| compound | symmetry | theory | calculated bandgap energy [eV] | observed |
|---|---|---|---|---|
| Be$_{2}$GaN$_{4}$P | Pnma | HSE06 hybrid DFT | 6.35 | - |
| CoGaGe | Pnma | r2SCAN meta-GGA | 0.00 | - |
| ZnIn2SnN4 | I-4 | HSE06 hybrid DFT | 0.83 | - |
| tetrafluoroethene (C$_{2}$F$_{4}$) | P2$_{1}$/c | HSE06 hybrid DFT | 6.42 | - |
| BeAl2O4 | Fd-3m | HSE06 hybrid DFT | 8.64 | BeAl2O4 (chrysoberyl, Pnma): band gap 9.0 eV (single crystal) |
| MgTe$_{3}$Zn$_{2}$ | I-4m2 | DD-RSH-CAM with spin-orbit coupling | 2.74 | - |
| As$_{3}$B$_{4}$P | P6$_{3}$mc | r²SCAN+rVV10 | 1.14 | - |
| HgO$_{6}$Zn$_{5}$ | P31m | DD-RSH-CAM with spin-orbit coupling | 2.30 | - |